Calculated properties

When L12 CuNi$_{3}$ is calculated with revPBE (remark: doubtful), the N(E) within ~0.2 eV of E$_{F}$ is 1.173 states/eV per atom and the spin polarization near the Fermi level is -62.87 %.
We ran WC on As2 Cu1 Ga1 Rb1 (space group P$\bar{4}$m2) and found that its calculated bandgap is 0.00 eV.
We ran GGA-PBE on Al1 C2 Nb1 (space group P6$_{3}$mc) and found that its hole eff. mass (directional harmonic avg.) is 0.747 m_0, its Voigt–Reuss–Hill shear modulus is 64.00 GPa, its Hill-averaged Young's modulus is 169.3 GPa, its elastic stiffness coefficient c$_{11}$ is 263.3 GPa and its elastic stiffness coefficient c$_{12}$ is 125.8 GPa.
When Ge4 Se1 Te3 (space group R3m) is calculated with PET-OMat-S (machine-learned potential), the elastic stiffness coefficient c$_{44}$ is 24.88 GPa, the ν$_{VRH}$ is 0.244, the v$_{L}$ (polycrystal) is 3.035 km/s, the polycrystalline transverse sound velocity is 1.766 km/s and the elastic Debye temperature θ$_{D}$ is 193.3 K.